| formula | symmetry | method | result |
|---|---|---|---|
| Rh3Pt2B2 | C2/m, no. 12 | r²SCAN | states at the Fermi level per eV per atom of its element (Rh 4d) 1.33; states at the Fermi level per eV per atom of its element (Pt 5d) 0.75; states at the Fermi level per eV per atom of its element (B 2p) 0.097 |
| CaCu2Al2 | I4/mmm, no. 139 | r²SCAN | states at the Fermi level per eV per atom of its element (Ca 3d) 0.53; states at the Fermi level per eV per atom of its element (Cu 3d) 0.099; states at the Fermi level per eV per atom of its element (Al 3p) 0.59 |
| Cu2AsSe2S | Cmc21, no. 36 | r²SCAN | states at the Fermi level per eV per atom of its element (Cu 3d) 0.56; states at the Fermi level per eV per atom of its element (As 4s) 0.075; states at the Fermi level per eV per atom of its element (As 4p) 0.13; states at the Fermi level per eV per atom of its element (Se 4p) 0.66; states at the Fermi level per eV per atom of its element (S 3p) 0.60 |
| SrNiRhAs2 | P4/nmm, no. 129 | r²SCAN | states at the Fermi level per eV per atom of its element (Sr 4d) 0.40; states at the Fermi level per eV per atom of its element (Ni 3d) 0.67; states at the Fermi level per eV per atom of its element (Rh 4d) 1.05; states at the Fermi level per eV per atom of its element (As 4s) 0.060; states at the Fermi level per eV per atom of its element (As 4p) 0.48 |
| SrLaMgIn | P4mm, no. 99 | r²SCAN | states at the Fermi level per eV per atom of its element (Sr 4d) 0.55; states at the Fermi level per eV per atom of its element (La 5d) 1.01; states at the Fermi level per eV per atom of its element (La 4f) 0.092; states at the Fermi level per eV per atom of its element (In 5s) 0.042; states at the Fermi level per eV per atom of its element (In 5p) 0.48 |
| La2PdAu4Ga3 | P-4m2, no. 115 | r²SCAN | states at the Fermi level per eV per atom of its element (La 5d) 0.87; states at the Fermi level per eV per atom of its element (La 4f) 0.13; states at the Fermi level per eV per atom of its element (Pd 4d) 0.27; states at the Fermi level per eV per atom of its element (Au 5d) 0.12; states at the Fermi level per eV per atom of its element (Ga 4s) 0.054; states at the Fermi level per eV per atom of its element (Ga 4p) 0.69 |
| V6MoFe5 | Immm, no. 71 | r²SCAN | states at the Fermi level per eV per atom of its element (V 3d) 0.90; states at the Fermi level per eV per atom of its element (Mo 4d) 0.26; states at the Fermi level per eV per atom of its element (Fe 3d) 0.43 |
| Ca2Pt4InAl3 | P-4m2, no. 115 | r²SCAN | states at the Fermi level per eV per atom of its element (Ca 3d) 0.29; states at the Fermi level per eV per atom of its element (Pt 5d) 0.28; states at the Fermi level per eV per atom of its element (In 5s) 0.051; states at the Fermi level per eV per atom of its element (In 5p) 0.48; states at the Fermi level per eV per atom of its element (Al 3p) 0.39 |
| CaSc2In2 | P4/mbm, no. 127 | r²SCAN | states at the Fermi level per eV per atom of its element (Ca 3d) 0.25; states at the Fermi level per eV per atom of its element (Sc 3d) 0.79; states at the Fermi level per eV per atom of its element (In 5s) 0.035; states at the Fermi level per eV per atom of its element (In 5p) 0.27 |
| Ca2AgAu | Pmc21, no. 26 | r²SCAN | states at the Fermi level per eV per atom of its element (Ca 3d) 0.44; states at the Fermi level per eV per atom of its element (Ag 4d) 0.025; states at the Fermi level per eV per atom of its element (Au 5d) 0.035 |
| CrRh3S4 | P-43m, no. 215 | r²SCAN | states at the Fermi level per eV per atom of its element (Cr 3d) 0.88; states at the Fermi level per eV per atom of its element (Rh 4d) 0.70; states at the Fermi level per eV per atom of its element (S 3p) 0.35 |
| Sr4AgAuN | Cmcm | r²SCAN | states at the Fermi level per eV per atom of its element (Sr 4d) 0.43; states at the Fermi level per eV per atom of its element (Ag 4d) 0.014; states at the Fermi level per eV per atom of its element (Au 5d) 0.023; states at the Fermi level per eV per atom of its element (N 2p) 0.17 |
| Ba2Ca3Al3Ge4 | P-62m, no. 189 | r²SCAN | states at the Fermi level per eV per atom of its element (Ba 5d) 1.08; states at the Fermi level per eV per atom of its element (Ca 3d) 0.55; states at the Fermi level per eV per atom of its element (Al 3p) 0.63; states at the Fermi level per eV per atom of its element (Ge 4s) 0.027; states at the Fermi level per eV per atom of its element (Ge 4p) 0.33 |
| Ti4Ru3Ir | Pmmm, no. 47 | r²SCAN | states at the Fermi level per eV per atom of its element (Ti 3d) 0.41; states at the Fermi level per eV per atom of its element (Ru 4d) 0.14; states at the Fermi level per eV per atom of its element (Ir 5d) 0.49 |
| Y2CuZn | Fm-3m | r²SCAN | states at the Fermi level per eV per atom of its element (Y 4d) 0.89; states at the Fermi level per eV per atom of its element (Cu 3d) 0.13; states at the Fermi level per eV per atom of its element (Zn 3d) 0.010 |
| Ca3Pd4Ge4 | I-43m, no. 217 | r²SCAN | states at the Fermi level per eV per atom of its element (Ca 3d) 0.38; states at the Fermi level per eV per atom of its element (Pd 4d) 0.31; states at the Fermi level per eV per atom of its element (Ge 4s) 0.035; states at the Fermi level per eV per atom of its element (Ge 4p) 0.57 |